compound  symmetry  case  theory  remark  result
elemental rhodium  Fm-3m, No. 225  random distribution of Mo on the Rh sublattice, defect-to-lattice-site ratio 12.0:100, frozen ions, orientationally averaged  LDA + Kubo-Greenwood on PBEsol geometries  -  residual resistivity ρ0 24.0 μΩ cm; residual electrical resistivity normalized by defect concentration 2.0 μΩ cm per % of sites
cyclic fragment cyclo[CH2CH2CH2CH2CH2CH2CH2CH2] adsorbed at the Al/Cu-terminated (101) facet of θ-CuAl2  -  -  optB88-vdW//rev-vdW-DF2  the same calculation in rev-vdW-DF2 missed its lab check  adsorption energy E_ads (negative = bound) -0.63 eV; formation energy referenced to gas-phase CH4 and H2 4.83 eV
single Sn-for-Ti substitution in the top atomic plane of the Si/Ti-terminated C54-TiSi2(131) slab  -  cell edges a₀ < b₀ < c₀  BEEF-vdW on rescaled rev-vdW-DF2 geometries  the same calculation in rev-vdW-DF2 missed its lab check on pure metals  E_sub (Sn replacing Ti, solid α-Sn and solid Ti references) 1.07 eV; energy of segregation from the corresponding site 4.6 Å deep to this site (negative if favorable) -3.19 eV
clean Ge(100)-p(2×2) surface with asymmetric dimers  -  surface Ge atom (bonded to 4 Ge, and to W of the adsorbate; 1.9 Å below the adsorbate-free surface's top heavy atom) beside the adsorbed product of the step WF5* → WF4* + F* (earlier: WF6 dissociates at its bond to F), at a coverage of 0.78/nm²  r2SCAN on r2SCAN+rVV10 geometries  the product may have lower forms  Bader effective charge of germanium in the ground state -0.20 e
hexagonal 2H-MoS2 (P63/mmc) with S sites 2.08% occupied by Cl (7.7×10²⁰ dopants/cm³)  -  no SOC, bulk layered, periodic neutral dopants at the undoped r2SCAN+rVV10 lattice constants, m site  LAK on r2SCAN+rVV10 geometries  not checked against measurements; another form is close in energy, and other methods may prefer it; other states lie between the host-like edges  computed change in the gap between the host-like VBM and CBM on doping -0.013 eV
an N vacancy with added 2 H near the interface of Si2N2O on Si(001)  -  0.2 Å into the Si from interface 1  r2SCAN  one site in one model; shallow levels aren't counted; the passivant doesn't stay bonded at the defect  thermodynamically stable charge state with the Fermi level at the Si valence band maximum 1 e; defect charge state with the Fermi level at the Si conduction band edge 0.00 e
monoclinic zirconium(IV) oxide  -  substitutional Sn impurity at the Zr site (Sn_Zr), net spin moment: 1 μB for charge -1, 0 μB for charge -2  DD-r2SCAN  one charge is never the lowest (negative U); the host also self-traps holes; such values missed their lab check  0 K emission peak width (FWHM) for capture of a VBM hole by the -2 charge state 0.58 eV
a free-standing (100) film of 6 cation layers cut from polar orthorhombic (Pca21) HfO2  -  polar axis c, 1×2 cell, bare, doped with 1 Y for Hf and 1 interstitial H per 51 Å² cell, dopants in the second cation layer  LDA on r2SCAN+rVV10 geometries  the same calculation in r2SCAN+rVV10 missed its lab check; includes a move of the H to the surface; the doped film is only metastable with the dopants in the middle  ΔE_seg of Y from the middle of the slab (favorable if < 0) -1.009 eV per Y